Computed values

We ran r2SCAN on CaSiB [P6₃/mmc] and found that its net magnetic moment μ is 0.00 μB per atom.
We ran r2SCAN on LiBeBO3 [P1] and found that its net magnetic moment μ is 0.00 μB per atom.